Q: What does LAK on r2SCAN geometries give for a Ga atom (bonded to 4 O at 1.84 to 1.88 Å) in amorphous InGaZnO₄ generated with a cooling rate of 270 K/ps (quenched, defect-free, sample ID 1) (remark: such values missed their lab check; a learned potential made the glass)?
A: The ⁷¹Ga C_Q is 22.6 MHz.

Q: What does HSE06 on r2SCAN geometries give for a Ga atom (bonded to 4 O; 3.55 Å from the defect) at an O vacancy (charge +2; the missing O was bonded to 1 Ga and 3 Zn; nearest metals Ga at 2.5 Å, Zn at 2.6 Å, Zn at 2.7 Å, Zn at 2.8 Å and Ga at 3.6 Å) in non-crystalline Ga-Zn oxide of metal composition Ga:Zn = 1:1 (remark: such values missed their lab check; a learned potential made the glass; includes a lasting rearrangement of the glass)?
A: The ⁷¹Ga C_Q is 25.0 MHz.

Task: estimate the HSE06 on r2SCAN geometries result for a Ga atom (bonded to 5 O; 3.36 Å from the defect) at interstitial H (charge -1; as H on metal; nearest metals In at 1.8 Å, Ga at 2.7 Å, Ga at 2.7 Å, Zn at 2.8 Å and Zn at 2.9 Å) in a-In–Ga–Zn–O with cation ratio In:Ga:Zn = 1:3:2 (remark: such values missed their lab check; a learned potential made the glass; usually not the lowest form at this charge).
Answer: ⁷¹Ga C_Q 7.5 MHz

Q: What does LAK on r2SCAN geometries give for a Ga atom (bonded to 5 O at 1.81 to 2.07 Å) in non-crystalline In-Ga oxide of metal composition In:Ga = 1:2 (quenched, defect-free, sample ID 1) (remark: such values missed their lab check; a learned potential made the glass)?
A: The ⁷¹Ga C_Q is -11.9 MHz.

Q: What does r2SCAN give for a Ga atom (bonded to 4 O; 3.50 Å from the defect) at interstitial H (charge -1; as H on metal; nearest metals Ga at 1.5 Å, Ga at 2.9 Å, Ga at 2.9 Å, Ga at 3.0 Å and Ga at 3.3 Å) in Ga₂O₃ (amorphous) (remark: such values missed their lab check; a learned potential made the glass; usually not the lowest form at this charge; the sign means little, as η is near 1)?
A: The ⁷¹Ga C_Q is 13.2 MHz and the asymmetry ηQ of the quadrupole coupling tensor is 0.94.

Task: estimate the r2SCAN with semicore states result for a Ga atom (bonded to 4 O at 1.80 to 1.85 Å) in a-In–Ga–Zn–O with cation ratio In:Ga:Zn = 2:2:1 (quenched, defect-free, sample ID 2) (remark: such values missed their lab check; a learned potential made the glass).
Answer: ⁷¹Ga C_Q -16.7 MHz

Q: What does r2SCAN with semicore states give for a Ga atom (bonded to 4 O at 1.83 to 1.96 Å) in amorphous In-Ga-Zn oxide (In:Ga:Zn = 2:3:1) (defect-free, quenched sample 2) (remark: such values missed their lab check; a learned potential made the glass)?
A: The ⁷¹Ga C_Q is 30.2 MHz.

Q: What does LAK on r2SCAN geometries give for a Ga atom (bonded to 5 O; 3.58 Å from the defect) at an O vacancy (charge 0; the missing O was bonded to 1 In, 1 Ga and 2 Zn; nearest metals In at 1.4 Å, Zn at 1.8 Å, Zn at 2.6 Å, Ga at 3.0 Å and Ga at 3.6 Å) in a-In–Ga–Zn–O with cation ratio In:Ga:Zn = 3:1:2 (remark: such values missed their lab check; a learned potential made the glass)?
A: The ⁷¹Ga C_Q is -12.6 MHz.

Q: What does r2SCAN give for a Ga atom (bonded to 4 O at 1.81 to 1.89 Å) in a-In–Ga–Zn–O with cation ratio In:Ga:Zn = 2:1:2 (quenched, defect-free, sample ID 4) (remark: such values missed their lab check; a learned potential made the glass)?
A: The ⁷¹Ga C_Q is -7.9 MHz and the asymmetry ηQ of the quadrupole coupling tensor is 0.58.

Task: estimate the HSE06 on r2SCAN geometries result for a Ga atom (bonded to 4 O; 3.01 Å from the defect) at an O vacancy holding two H (charge +2; as one H on metal and a hydroxyl; the missing O was bonded to 1 In, 1 Ga and 2 Zn; nearest metals In at 1.8 Å, Zn at 2.0 Å, Zn at 2.2 Å, Ga at 2.4 Å and Zn at 3.6 Å) in a-In–Ga–Zn–O with cation ratio In:Ga:Zn = 2:1:1 (remark: such values missed their lab check; a learned potential made the glass; the sign means little, as η is near 1).
Answer: ⁷¹Ga C_Q -9.3 MHz

Q: What does LAK on r2SCAN geometries give for a Ga atom (bonded to 4 O; 3.89 Å from the defect) at an O vacancy holding one H (charge -1; as H on metal; the missing O was bonded to 3 Ga; nearest metals Ga at 1.4 Å, Zn at 2.0 Å, Ga at 2.3 Å, Zn at 3.0 Å and Ga at 3.2 Å) in amorphous In-Ga-Zn oxide (In:Ga:Zn = 1:2:1) (remark: such values missed their lab check; a learned potential made the glass; metals trap two of the electrons, and in HSE06 such forms are almost never as stable as charge +1; the sign means little, as η is near 1)?
A: The ⁷¹Ga C_Q is 15.3 MHz.

Task: estimate the HSE06 on r2SCAN geometries result for a Ga atom (bonded to 5 O; 3.75 Å from the defect) at interstitial H (charge -1; as a hydroxyl; nearest metals Ga at 2.5 Å, Ga at 2.5 Å, Ga at 2.7 Å, Ga at 3.0 Å and Ga at 3.1 Å) in amorphous In-Ga oxide (In:Ga = 1:5) (remark: such values missed their lab check; a learned potential made the glass; metals trap two of the electrons, and in HSE06 such forms are almost never as stable as charge +1; includes a lasting rearrangement of the glass).
Answer: ⁷¹Ga C_Q -8.6 MHz

Task: estimate the LAK on r2SCAN geometries result for a Ga atom (bonded to 4 O at 1.85 to 1.90 Å) in amorphous In-Ga oxide (In:Ga = 1:1) (defect-free, quenched sample 1) (remark: such values missed their lab check; a learned potential made the glass).
Answer: ⁷¹Ga C_Q -15.3 MHz

Q: What does LAK on r2SCAN geometries give for a Ga atom (bonded to 4 O; 3.89 Å from the defect) at an O vacancy (charge +2; the missing O was bonded to 2 In, 1 Ga and 1 Zn; nearest metals In at 2.2 Å, Ga at 2.3 Å, In at 2.3 Å, Zn at 2.9 Å and Zn at 3.4 Å) in a-In–Ga–Zn–O with cation ratio In:Ga:Zn = 2:1:3 (remark: such values missed their lab check; a learned potential made the glass; includes a lasting rearrangement of the glass)?
A: The ⁷¹Ga C_Q is 21.5 MHz.